Tl2AlInSe4 (I-42m) / PBEsol / average volume per atom: 26.1 Å3/atom
GeSi9C2 (P1), neutral Si vacancy (site 9 of 9), supercell of 24 atoms / r2SCAN (remark: doubtful: the result may have an error that comes from the set-up or the analysis) / average displacement of first-nearest-neighbor atoms away from the defect site: 0.340 Å